Computed values

copper nickel oxide CuNi2O3 [C2/m], under uniaxial strain of -2.4% in the [001] direction by DFT (PBE) => electronic DOS in a window of about ±0.4 eV centered on the Fermi energy 0.470 states/eV per atom, spin polarization around the Fermi energy -7.23 %, maximum local spin moment 1.297 μ_B
molybdenum tin sulfide MoSn3S8 [R-3m], (11-20) biaxial strain, ε = -3.6% by DFT (PBEsol) (remark: doubtful: differences from other cells or methods may come from unequal k-meshes, smearings or other settings) => electronic DOS in a window of about ±0.4 eV centered on the Fermi energy 0.460 states/eV per atom, spin polarization around the Fermi energy 10.53 %, maximum local spin moment 0.394 μ_B
β-pyrochlore CsO6Os2, +3% equibiaxial strain in (001), other strain components zero by DFT (PBE) => electronic DOS in a window of about ±0.4 eV centered on the Fermi energy 0.677 states/eV per atom, E(ε) − E(0) 25.37 meV per atom, average in-plane stress (σ_xx + σ_yy)/2 (tensile > 0) 8.452 GPa
ZrTi4Nb3N8 [R3m], at 20 GPa by r2SCAN meta-GGA => electronic DOS in a window of about ±0.4 eV centered on the Fermi energy 0.368 states/eV per atom
La2Ni8AlGa [P-6m2] by DFT (PBEsol) (remark: doubtful: the average over energy may be far from the value at the Fermi level itself, and can even change the other way) => electronic DOS in a window of about ±0.4 eV centered on the Fermi energy 0.672 states/eV per atom
tungsten titanium niobium oxide WTiNb2O8 [Pm] by WC => electronic DOS in a window of about ±0.4 eV centered on the Fermi energy 0.470 states/eV per atom
S3Se3Te2V4 [Pm] by DFT-LDA => electronic DOS in a window of about ±0.4 eV centered on the Fermi energy 0.673 states/eV per atom, spin polarization around the Fermi energy -18.95 %, maximum local spin moment 0.774 μ_B
ordered PtS0.75Se1.25 [P3m1] by DFT-LDA => electronic DOS in a window of about ±0.4 eV centered on the Fermi energy 0.233 states/eV per atom
HfZr3S8 [P4/mmm], at 5 GPa by GFN1-xTB (tight binding) => electronic DOS in a window of about ±0.4 eV centered on the Fermi energy 0.718 states/eV per atom
intermetallic Pd4Au3Ag2In3 [P-3m1], external pressure of 12 GPa by DFT-LDA => electronic DOS in a window of about ±0.4 eV centered on the Fermi energy 0.321 states/eV per atom
ordered ZrS0.5Se1.5 [P3m1] by rev-vdW-DF2 (remark: doubtful) => electronic DOS in a window of about ±0.4 eV centered on the Fermi energy 0.272 states/eV per atom
Ti8CN3 [C222] by r²SCAN+rVV10 => electronic DOS in a window of about ±0.4 eV centered on the Fermi energy 0.455 states/eV per atom
titanium niobium vanadium oxide Ti2NbVO8 [Cmm2], +3.6% axial strain along [010] at fixed cross-section by DFT (PBE) (remark: doubtful: the average over energy may be far from the value at the Fermi level itself, and can even change the other way) => electronic DOS in a window of about ±0.4 eV centered on the Fermi energy 0.345 states/eV per atom, spin polarization around the Fermi energy 86.72 %
tungsten carbide W6C5 [C2/m] by DFT (PBEsol) => electronic DOS in a window of about ±0.4 eV centered on the Fermi energy 0.338 states/eV per atom
ThReB4 [Cmmm], +2% biaxial strain in the (001) plane by TPSS => electronic DOS in a window of about ±0.4 eV centered on the Fermi energy 0.284 states/eV per atom
rhenium molybdenum oxide ReMoO6 [Cmmm], (100) biaxial strain, ε = -0.75% by r2SCAN meta-GGA (remark: doubtful) => electronic DOS in a window of about ±0.4 eV centered on the Fermi energy 0.213 states/eV per atom
NbW2MoS8 [P3m1], -1.5% biaxial strain in the (0001) plane, other dimensions held by GFN1-xTB (tight binding) (remark: doubtful: it relaxed to a cell whose proportions differ from the given one's by over 8%) => electronic DOS in a window of about ±0.4 eV centered on the Fermi energy 0.263 states/eV per atom, E(ε) − E(0) 4.901 meV per atom, average in-plane stress (σ_xx + σ_yy)/2 (tensile > 0) -3.262 GPa
intermetallic TiNiCu2Al8 [P422] by WC => electronic DOS in a window of about ±0.4 eV centered on the Fermi energy 0.442 states/eV per atom
intermetallic LuMn4Al8 [I4/mmm] by AM05 => electronic DOS in a window of about ±0.4 eV centered on the Fermi energy 0.667 states/eV per atom
ordered Hf0.5Zr0.5N [Amm2] by rSCAN => electronic DOS in a window of about ±0.4 eV centered on the Fermi energy 0.236 states/eV per atom
titanium tungsten silicide Ti3WSi8 [Amm2], under uniaxial strain of +1% in the [100] direction by DFT (PBE) => electronic DOS in a window of about ±0.4 eV centered on the Fermi energy 0.423 states/eV per atom, E(ε) − E(0) 0.992 meV per atom, uniaxial normal stress (compression negative) 2.258 GPa
S7SeTa2W2 [P3m1] by PBE+D3(BJ) => electronic DOS in a window of about ±0.4 eV centered on the Fermi energy 0.324 states/eV per atom
AsB2N [Imm2] by r2SCAN meta-GGA => electronic DOS in a window of about ±0.4 eV centered on the Fermi energy 0.103 states/eV per atom
titanium vanadium aluminum carbide Ti3V3Al2C4 [P3m1] by DFT (PBEsol) => electronic DOS in a window of about ±0.4 eV centered on the Fermi energy 0.453 states/eV per atom